Crystal & System & Functional & Remark & log10(k/s⁻¹) from the adsorbed state at 100 °C & log10(k/s⁻¹) from the adsorbed state at 200 °C & log10(k/s⁻¹) from the adsorbed state at 300 °C & log10(k/s⁻¹) from the adsorbed state at 400 °C \\
\hline
(101)-oriented alpha-cristobalite SiO₂ with a silanol number of 4.9 OH/nm2 (all single silanols) & reaction Zn-O-H* + LaCp3 → Zn-O-La(C5H5)2* + CpH (next cycle's ligand exchange; following O-H* + ZnMe2 → O-ZnMe* + CH4 and then O-ZnMe* + H2O → O-Zn(OH)* + CH4; the grafted Zn is bonded to one O and one OH of the surface), 1.63 nm² cell & transition-state theory on rev-vdW-DF2//r2SCAN+rVV10 & r2SCAN+rVV10 missed its lab check on barriers; other bonds change too; the products lie above the transition state & 10.1 & 10.7 & 11.2 & 11.5 \\